Q: What does GGA-PBEsol give for the point defect Br_Se (site 2 of 3) in Zn6S2Se3Te (Cm) (sublattice concentration 1/9)?
A: The computed width of the largest electronic gap close to EF is 1.045 eV and the computed energy gap between occupied and unoccupied states is 0.000 eV.

Q: What does HSE give for the Cd2ZnS2Te(11-20) surface (P3m1) (t_film = 4.1 Å)?
A: The computed band-gap energy is 3.15 eV.

Q: What does r²SCAN give for MgSc6SnN8 (P-42m)?
A: The cell parameter a is 4.879 Å and the cell parameter along the c axis is 9.679 Å.

Task: estimate the r²SCAN result for Ta2W4Mo (R-3m).
Answer: cell parameter a 4.508 Å and cell parameter along the c axis 19.52 Å

Q: What does r2SCAN+SOC give for the point defect B_i^{0} in Hf5TiC6 (P-3m1) (36-atom supercell)?
A: The near-Fermi-level density of states (DOS, window half-width ≈ 0.4 eV) is 0.181 states/eV per atom.

Q: What does r²SCAN give for SrRh6SbAs3 (P-6m2)?
A: The cell parameter a is 7.360 Å and the cell parameter along the c axis is 3.881 Å.

Q: What does r²SCAN give for Au substituting for Mo in Zn2Mo3O8 (P63mc) (1 in 6) (remark: doubtful: this method may have relaxed the cell to another structure than the given one)?
A: The computed energy gap between occupied and unoccupied states is 0.000 eV.

Task: estimate the DD-r2SCANH result for Zr3GeO8 (I-42m).
Answer: computed width of the largest electronic gap close to EF 6.483 eV and computed energy gap between occupied and unoccupied states 6.483 eV

Q: What does HSE give for the MgHg2S3(100) surface (Cmc21) (t_film = 18.4 Å)?
A: The computed minimum vertical band gap is 2.085 eV.

Q: What does GGA-PBEsol give for the (11-20) surface of Ga2Al2NP3 (R3m) (3.7 Å film)?
A: The computed minimum vertical band gap is 2.298 eV.

Q: What does GGA-PBEsol give for Ga substituting for Cd in SnCdSe2 (P4/mmm) (1 in 8)?
A: The near-Fermi-level density of states (DOS, window half-width ≈ 0.4 eV) is 0.200 states/eV per atom.

Task: estimate the HSE result for the RbNaHg2Br6(11-20) surface (R-3) (t_film = 3.6 Å) (remark: doubtful: the cells may differ in a second way, such as a distortion that only some of them made, so their differences needn't come from the stated change).
Answer: computed minimum vertical band gap 4.129 eV

Q: What does GAM give for the (110) surface of AgCu2Al (P4mm) (8.7 Å film)?
A: The computed band-gap energy is 0.00 eV.

Q: What does GGA-PBEsol give for the CoIn2(010) surface (Fddd) (t_film = 7.0 Å)?
A: The near-Fermi-level density of states (DOS, window half-width ≈ 0.2 eV) is 0.965 states/eV per atom, the spin polarisation of the electronic states near the Fermi level is -48.51 % and the largest on-site spin moment is 1.245 Bohr magnetons.

Task: estimate the GAM result for Heusler DyPd2In.
Answer: net spin moment 1.15 μB/atom

Q: What does rev-vdW-DF2 give for the CaPt3P(100) surface (I4mm) (t_film = 8.0 Å)?
A: The computed band-gap energy is 0.00 eV.
In experiments on bulk CaPt3P (antiperovskite-based tetragonal, P4/nmm), the band gap is 0 eV (a metal, no gap).